DFT results

DFT-PBEsol run on Al2Ga2GeO10Si (P1) (remark: doubtful: it includes the strain energy of another functional's geometry) finished: enthalpy of mixing ΔH_mix from the Pc end members GaAlGeO5 and GaAlSiO5 = 4.324 meV per atom
DFT-PBEsol run on Ga4Al4SiGe3O20 (P1) (remark: doubtful: it includes the strain energy of another functional's geometry) finished: enthalpy of mixing ΔH_mix from the Pc end members GaAlGeO5 and GaAlSiO5 = 1.007 meV per atom
MACE-MPA-0 (machine-learned potential) run on Al4Ga4GeO20Si3 (P1) finished: enthalpy of mixing ΔH_mix from the Pc end members GaAlGeO5 and GaAlSiO5 = 1.285 meV per atom